Computed values

triclinic Ca2InS4 [P-1]
functional: r²SCAN
electron m* at 5° relative to [011]: 0.86 m₀
electron effective mass at 3° from the normal to the bc plane: 1.3 m₀
electron m* at 15° relative to [01−1]: 4.9 m₀

orthorhombic Sc2ZnGa5 [Pbam]
functional: r²SCAN
magnitude of the Zn quadrupole coupling constant: 8.14 MHz
highest pure quadrupole resonance frequency of zinc: 2.44 MHz

tetragonal Sc2IrGa2 [P4/mbm]
functional: r²SCAN
real permittivity ε′ at 633 nm: 8.6
imaginary relative permittivity (2nk) at 633 nm: 13

trigonal TlMnPaO6 [P312]
functional: r²SCAN
V/N: 12.7 Å^3/atom

triclinic AgMg(SO4)2 [P-1]
functional: r²SCAN
n(Ag 4d) per atom summed over filled states: 9.5
normalized first moment of the occupied Ag 4d projected density of states about the VBM: -2.92 eV
n(S 3p) per atom summed over filled states: 1.2
normalized first moment of the occupied S 3p projected density of states about the VBM: -6.71 eV
n(O 2p) per atom summed over filled states: 4.9
normalized first moment of the occupied O 2p projected density of states about the VBM: -3.49 eV

Mn2TiF8 [C2/m]
functional: r²SCAN+U
shear modulus of elasticity: 25.6 GPa
elastic modulus: 68.3 GPa
ν: 0.33
ρ_calc: 3.87 g/cc
modulus of hydrostatic compression: 54.8 GPa
universal elastic anisotropy index: 3.6

tetragonal Ba2PtAu3Ga4 [P-4m2]
functional: r²SCAN
Ba 5d partial density of states at the Fermi level per eV per Ba atom: 0.57
Pt 5d partial density of states at the Fermi level per eV per Pt atom: 0.27
Au 5d partial density of states at the Fermi level per eV per Au atom: 0.11
Ga 4s partial density of states at the Fermi level per eV per Ga atom: 0.066
Ga 4p partial density of states at the Fermi level per eV per Ga atom: 0.66

ZrAl4C4 [P-3m1]
functional: r²SCAN
Drude plasma frequency: 1.83 eV
Fermi velocity v_F (rms): 3.21 ×10⁵ m/s
resistivity–mean free path product (ρλ): 60.1 ×10⁻¹⁶ Ω m²
lowest plasma frequency ω_p: 0.38 eV
maximum plasma frequency: 2.22 eV
ρ_0λ along the best axis: 41.7 ×10⁻¹⁶ Ω m²